We ran r2SCAN+rVV10 on the reaction HfCl4 → HfCl3* + Cl* at a full inhibitor layer of methanesulfonic acid (bound by MeSO3H → CH3SO3* + ½ H2; 5.7 per nm²), less one molecule per cell, on bare Ru(0001) surface (1.57 nm² of surface per supercell) (remark: not checked against measurements; a product has no bond to the surface, and might desorb; includes a rearrangement of the surface; the inhibitors move aside, over an unknown barrier) and found that its reaction energy (from the separated reactants to the adsorbed products) is -1.17 eV. We ran RPBE//r2SCAN+rVV10 on the etch step (*N)3SiF + HF(g) + NH3(g) → (*N)2SiF2 + *NH + NH3(g) (HF breaking the Si-N back bond, with NH3 as the proton's relay) on amorphous Si₃N₄ functionalized with NH₂ (4.3/nm²) and NH (4.3/nm²) (central Si with r(Si–F) = 1.60 Å and r(Si–N) = 1.73, 1.76, 1.78 Å before reaction, scissile bond 1.73 Å, A_cell = 1.16 nm²) (remark: not checked against measurements; a better way to the gas may need less; its edge-sharing tetrahedra may be unusually reactive; one patch of a glass that a learned potential made; one site of one small amorphous model; other bonds change too; the surface is metastable, as it has a lower form) and found that its desorption energy of the gaseous product is 0.09 eV. We ran r2SCAN+rVV10 on tetragonal (P42/nmc) ZrO2 with Ba on 3.12% of the cation sites and compensating vacancies on 1.56% of the O sites (clamped to the polar phase's (001) plane at -1% biaxial strain, in its own lowest orientation, one quasi-random Zr31BaO63 cell) (remark: this method missed its lab check; linear only in small fields) and found that its mean static permittivity (at fixed strain) is 47.5, its static permittivity normal to the film (at fixed strain, with its fourfold axis in the film's plane) is 61.3, its lowest principal static permittivity (at fixed strain) is 20.6, its middle principal static permittivity (at fixed strain) is 52.7 and its highest principal static permittivity (at fixed strain) is 69.1. When HfO₂ (polar orthorhombic Pca2₁) doped with Y on 6.25% of the cation sublattice and charge-balanced by vacancies on 1.56% of O sites ((001) film, ε_xx = ε_yy = +3%, single SQS cell (Hf₃₀Y₂O₆₃)) is calculated with DFT-LDA (remark: not checked against measurements), the theoretical band gap (counting any defect levels) is 3.39 eV. We ran DFT (r2SCAN) on a Zn atom (bonded to 4 O and 1 H; to 4 O without the defect; 1.71 Å from the defect) at interstitial H (charge -1; as H on metal; nearest metals Zn at 1.6 Å, Zn at 1.7 Å, Ga at 2.3 Å, Zn at 2.8 Å and In at 3.1 Å) in a-In–Ga–Zn–O with cation ratio In:Ga:Zn = 1:3:6 (remark: such values missed their lab check; a learned potential made the glass; usually not the lowest form at this charge) and found that its quadrupole coupling C_Q of ⁶⁷Zn is -19.4 MHz and its field-gradient asymmetry η is 0.64. When a surface O atom (bonded to 3 La; level with the surface's top heavy atom; one of 9 alike) of bare hexagonal La₂O₃(0001) surface is calculated with PBEsol ΔSCF on r2SCAN+rVV10 geometries (remark: its lab check passed, but had no case like this; the substrate's O line converged slowly; a little less sure, as it converged slowly), the core-level O 1s binding-energy shift (relative to the substrate's own line) is -0.06 eV. We ran hybrid DFT (HSE06) on Si at the F position in rutile MgF₂ and found that its zero phonon line (hole capture at charge +2) is 5.40 eV, its relaxation energy (hole capture at charge +2) is 2.81 eV, its mean phonon energy (hole capture at charge +2) is 46 meV, its lower bound on the Huang Rhys factor (hole capture at charge +2) is 61.5, its classical barrier to nonradiative capture (hole capture at charge +2) is 0.60 eV and its emission peak if radiative (hole capture at charge +2) is 2.59 eV. When AlH2(iPr-amd) adsorbed on Al-terminated θ-CuAl2(001) (iPr-amd: N,N'-diisopropylacetamidinate) is calculated with rev-vdW-DF2, the longest C-C bond length within the adsorbate is 1.53 Å, the longest Al-N bond length within the adsorbate is 2.01 Å, the longest C-N bond length within the adsorbate is 1.54 Å and the Al-H bond length within the adsorbate is 1.75 Å. We ran r2SCAN on HSE06 geometries on C at the O position in baddeleyite-type HfO₂ (charge +1, spin 1/2, on the O site with 3 Hf at a mean 2.08 Å, about C1 symmetry, nucleus: C with 1 O at 1.46 Å and 2 Hf at 2.14 to 2.20 Å, part of the defect and with the most spin) (remark: in a test radical the isotropic part was over 25% off the all-electron value) and found that its isotropic ¹³C hyperfine coupling a is 160 MHz and its axial ¹³C hyperfine coupling b (A∥ = a + 2b) is 66.5 MHz. When a 5-atom Cu cluster on bare Si0.5Ge0.5(100), with buckled dimers (p(2×2)) (most stable configuration found, no reaction with the surface) is calculated with rev-vdW-DF2 (remark: the same calculation in r2SCAN+rVV10 missed its lab check; an atom lies within the surface; rests on an intact structure that is metastable against reacting with the surface), the binding energy per atom against isolated adatoms (positive if bound) is 0.55 eV, the energy to detach one atom as an isolated adatom is 0.49 eV, the energy per atom relative to the bulk metal is 0.58 eV, the binding energy per atom against free atoms (positive if bound) is 3.02 eV and the energy to split into adsorbed clusters of 3 and 2 atoms is 0.48 eV. We ran DFT (r2SCAN) on the 30° Shockley partial in InAs (space group F-43m) (Burgers vector 1/6⟨112⟩, line along ⟨110⟩, glide plane (111), core structure: glide set, with its core atoms paired along the line, dipole array with cores 21 Å apart) (remark: not checked against measurements; the cell has little or no gap, so it may not be converged) and found that its shortest In-As bond (at the As core) is 2.60 Å, its longest In-As bond (at the As core) is 2.74 Å and its As-As bond length (at the As core) is 2.50 Å. We ran DFT (r2SCAN) on Ag at the Si position in 4H-SiC (space group P6₃mc, #186) (Si_h site, net magnetic moment 3 μB when the charge is 0 and 2 μB when it is -1) (remark: the spin is unsure; from an extrapolated curve; such barriers missed their lab check, and real ones can be far lower) and found that its classical capture barrier from the configuration-coordinate curves (electron capture at charge 0) is 1.38 eV. We ran LAK on r2SCAN geometries on heavily doped Si (Fd-3m) with N substituting for 1.56% of the host atoms (7.7×10²⁰ cm⁻³) (periodic doping, neutral charge state, lattice vectors held at pristine r2SCAN values, 3m symmetry at the dopant, SOC off) (remark: not checked against measurements; another form is close in energy, and other methods may prefer it) and found that its shift on doping of the lowest level into which the valence band edge splits (majority spin) is -0.067 eV, its spectral weight of the lowest level into which the valence band edge splits (majority spin) is 61 %, its shift on doping of the second-lowest level into which the valence band edge splits (majority spin) is 0.108 eV and its spectral weight of the second-lowest level into which the valence band edge splits (majority spin) is 28 %. When a Hf atom (in Cl3Hf; bonded to 3 Cl, and to 2 O and Mo of the surface) of the adsorbed product of the step HfCl4 → HfCl3* + Cl* on Mo(110)-(2×1) with 0.5 ML of O in threefold hollow sites (coverage 0.89 × 10¹⁴ cm⁻²) is calculated with PBEsol ΔSCF on r2SCAN+rVV10 geometries (remark: not checked against measurements; the product may have lower forms; less sure for a transition metal in a compound), the core-level Hf 4f7/2 binding-energy shift (relative to Hf bonded to 4 Cl in gaseous HfCl4, after adding the adsorbate-free surface's work function) is -2.73 eV. We ran binary-encounter-Bethe (BEB) theory on Hartree-Fock orbitals with an ωB97M-V threshold on gaseous InMe2(tBu) (name: (tert-butyl)dimethylindium) (remark: not checked against measurements) and found that its electron-impact ionization rate coefficient (Maxwellian electrons, kT = 2 eV) is 6.9e-16 m³/s, its electron-impact ionization rate coefficient (Maxwellian electrons, kT = 3 eV) is 4.7e-15 m³/s, its electron-impact ionization rate coefficient (Maxwellian electrons, kT = 5 eV) is 2.8e-14 m³/s and its electron-impact ionization rate coefficient (Maxwellian electrons, kT = 10 eV) is 1.5e-13 m³/s. We ran r2SCAN on r2SCAN+rVV10 geometries on a surface O atom (bonded to H and Zn; accepting an H bond from O; 0.2 Å above the adsorbate-free surface's top heavy atom) beside the adsorbed product of the step O-H* + ZrCl4 → O-ZrCl3* + HCl on hydroxylated wurtzite ZnO(0001), with 5.6 bridging OH per nm² (coverage 0.92 per nm²) (remark: the slab has an unscreened polarization field; the product may have lower forms) and found that its Bader charge of O (ground state) is -1.30 e and its Bader charge of O (with the core hole, counting its charge) is -0.80 e. We ran B2GP-PLYP-D3(BJ)//ωB97X-D3(BJ) on the gas-phase ion-pair formation e⁻ + HfCpH3 → HfCpH2⁺ + H⁻ + e⁻ (remark: not checked against measurements) and found that its thermochemical threshold energy at 0 K is 9.12 eV. We ran DFT (r2SCAN) on interstitial H (charge 0; as H on metal; nearest metals Zn at 2.0 Å, Ga at 2.1 Å, Ga at 2.6 Å, Ga at 2.9 Å and Ga at 3.2 Å) in a-In–Ga–Zn–O with cation ratio In:Ga:Zn = 1:4:1 (remark: not checked against measurements; a learned potential made the glass; this form is never the stable one in HSE06) and found that its standard deviation of the whole ESR pattern from In, Ga and H hyperfine splittings is 20.8 mT, its standard deviation of the whole ESR pattern from In, Ga and H hyperfine splittings (without the nucleus that adds most) is 4.2 mT and its participation ratio of the spin (as a share of a cell of about 170 atoms) is 0.024. We ran rev-vdW-DF2 on a single gallium solute atom on a substitutional site 1.5 Å below the (100) surface of tungsten and found that its height of Ga above the clean surface's top atoms is -1.48 Å, its displacement of Ga from the lattice site is 0.15 Å, its distance from Ga to the nearest W is 2.58 Å, its Bader charge of Ga is -0.05 e and its largest displacement of a host atom is 0.09 Å. We ran ωB97M(2)//PBE0-D3(BJ) on the gas-phase reaction HfCp(NMe2)3 + H2O → Hf(NMe2)3(OH) + CpH (remark: not checked against measurements; the barrier from the reactants' complex may be much higher) and found that its activation enthalpy at 298 K (one step, from separated reactants) is 79.0 kJ/mol. We ran DFT-LDA on Hf₀.₅Zr₀.₅O₂ (polar orthorhombic Pca2₁) doped with Sc on 6.25% of the cation sublattice and charge-balanced by vacancies on 1.56% of O sites ((001) film with ε_xx = ε_yy = +1% in the film plane, one Hf₁₅Zr₁₅Sc₂O₆₃ SQS supercell, all polar units switched together via the tetragonal phase) (remark: not checked against measurements) and found that its switching barrier is 48.3 meV per formula unit, its energy of the reversed state relative to the start, with the dopants left in place is 5.7 meV per formula unit and its spontaneous polarization (half the charge switched along c) is 50.0 μC/cm². When WF₅(SH) → WF₅ + SH (gas phase) is calculated with PBE0-D3(BJ)//ωB97X-D3(BJ) (remark: not checked against measurements), the bond dissociation energy at 0 K is 2.37 eV. We ran r2SCAN+rVV10 on an unsupported ultrathin film of rutile-phase TiO₂ (P42/mnm) consisting of 7 cation planes parallel to (101) (clean slab) (remark: not checked against measurements; the k-mesh can miss a band edge) and found that its electron affinity (from the bulk band edge, mean of both faces) is 4.69 eV. When a Cl atom (bonded to Zr; one of 2 alike) of gaseous dichlorobis(cyclopentadienyl)zirconium (ZrCp2Cl2) (isolated, in vacuum) is calculated with PBEsol ΔSCF on r2SCAN+rVV10 geometries (remark: its lab check passed, but lacked some of these elements), the core-level Cl 2p3/2 binding energy (from the vacuum level, calibrated to one measured line) is 204.18 eV and the core-level Cl 2p3/2 binding-energy shift (relative to Cl bonded to H in gaseous HCl) is -3.21 eV. When the aqueous cleavage of the In-O bond of In(OH)2(H2O)-OSi(OH)3 (a cluster model of a silicate of In) by acid hydrolysis with H3O⁺ (hydrolytic pathway, 1 M etchant, 3 added explicit waters) is calculated with LC-ωPBE-D3(BJ)/SMD//B3LYP-D4 (remark: this method missed its lab check; the metal has fewer neighbors than in many solids, so may react far more easily than its film; the metal may hold too few waters; ωB97M-V's barriers on metals are below measured ones; forms with a further bridge, which can be much lower, were left out), the Gibbs energy barrier at 25 °C (largest rise from the reactants or any minimum reached first) is 41.0 kJ/mol and the log10 of the Eyring rate per bond in s⁻¹ (25 °C, 1 mol/L of etchant) is 5.6. When the gas-phase dissociative electron attachment e⁻ + PH2(NEt2) → PH(NEt2)⁻ + H is calculated with CCSD(T)//ωB97X-D3(BJ) (remark: not checked against measurements), the thermochemical threshold energy at 0 K is 2.32 eV. When the gas-phase reaction Al(N(CH3)2)2I → AlH(N(CH3)2)I + CH3NCH2 is calculated with r2SCAN-D4//PBE0-D3(BJ) (remark: the same calculation in ωB97M-V missed its lab check on main-group barriers; the saddle lies below the separated products), the activation enthalpy at 298 K (one step) is 157.4 kJ/mol. We ran ωB97M-V//ωB97X-D3(BJ) on the gas-phase dissociation BCl2(dmp)⁺ → BCl(dmp)⁺ + Cl (dmp: 3-dimethylaminopropyl) (remark: not checked against measurements) and found that its dissociation energy at 0 K is 0.86 eV. We ran ωB97M-V/SMD//B3LYP-D4 on the Si–H oxidation reaction between Si(OH)F₂-H and CH3C(O)OOH in water (1 M etchant, +3 explicit H2O, multi-step oxidation) (remark: this method missed its lab check) and found that its Gibbs energy of the reactant complex relative to the separated reactants (25 °C) is 22.0 kJ/mol, its Gibbs energy of the first transition state relative to the separated reactants (Si-O forms and H transfer, 25 °C) is 38.0 kJ/mol, its Gibbs energy of the first intermediate relative to the separated reactants (adduct, 25 °C) is 35.6 kJ/mol, its Gibbs energy of the second intermediate relative to the separated reactants (adduct, 25 °C) is 34.9 kJ/mol, its Gibbs energy of the third transition state relative to the separated reactants (Si-O forms, 25 °C) is 51.4 kJ/mol and its Gibbs energy of the third intermediate relative to the separated reactants (adduct, 25 °C) is 21.2 kJ/mol. We ran r2SCAN+rVV10//rev-vdW-DF2 on *CH₂CCH → *CHCCH + *H over Rh(211) (remark: not checked against measurements; the slab's lower magnetic state isn't used) and found that its reaction energy (each species adsorbed separately) is -0.15 eV. When aqueous-phase silicon–oxygen bond scission by H₃PO₄ in silicon oxynitride modeled as the Si(NHSiH₃)₂(OH)-OSiH₃ cluster (3 extra explicit H2O, [etchant] = 1 M, associative pathway) is calculated with ωB97M-V/SMD//B3LYP-D4 (remark: this method missed its lab check), the electronic energy of the reactant complex relative to the separated reactants is -49.8 kJ/mol, the electronic energy of the first transition state relative to the separated reactants (Si-O forms) is -38.4 kJ/mol, the electronic energy of the first intermediate relative to the separated reactants (adduct) is -73.8 kJ/mol, the electronic energy of the second transition state relative to the separated reactants (H transfer) is -41.5 kJ/mol, the electronic energy of the second intermediate relative to the separated reactants (adduct) is -80.2 kJ/mol and the electronic energy of the third transition state relative to the separated reactants (Si-O forms) is -50.7 kJ/mol. When B4 ZnO with 2.08 uncompensated O vacancies per 100 O sites (no applied stress, Zn₄₈O₄₇ supercell, polarization reversed uniformly by way of the layered hexagonal phase) is calculated with DFT (PBEsol) (remark: the same calculation in r2SCAN+rVV10 missed its lab check; real films switch at far lower fields), the intrinsic coercive field from the path's steepest slope (forward) is 19.5 MV/cm and the intrinsic coercive field from the path's steepest slope (backward) is 20.5 MV/cm.